DFT results

xenon difluoride (XeF<sub>2</sub>) [I4/mmm], +0.75% strain applied along the [001] axis by r2SCAN+D3(BJ) → mean electron effective mass 1.52 electron masses
HfTiO4 [P-421m], +1% biaxial strain in the (001) plane by PBEsol (remark: without LO-TO splitting) → highest zone-center phonon frequency 782 cm⁻¹
NbSi<sub>7</sub>C<sub>3</sub>Ge<sub>5</sub> [R3m] by PBEsol → volume 17.0 Å³ per atom
Ti2Co [I4/mmm], +2.4% uniaxial strain along [110] by r2SCAN-L → net magnetic moment 0.15 μB per atom